Simulation summary

Calculations on an O vacancy with 2 H atoms added near the interface between Al2O3 and Al0.25Ga0.75N(0001) (Al0.25Ga0.75N(0001)/a-Al2O3, Ga face, interface 1, distance 0.8 Å into a-Al2O3) with r²SCAN (remark: one site in one model; a nearby site is lower; a lower state of another sort isn't counted; a lower structure may be missing; the passivant doesn't stay bonded at the defect; includes a wider rearrangement of the stack; its depth differs with its charge; not checked against measurements) yield a binding energy (positive if bound) relative to 2 separate atoms of interstitial H 4.8 Å into the amorphous Al2O3 (Fermi level at the VBM of Al0.25Ga0.75N) of -1.68 eV.